Simulation summary

- tetragonal CoMoTa2 (P4/mmm), (110) face, 6.7-Å-thick slab: PBEsol E_vac − EF 4.71 eV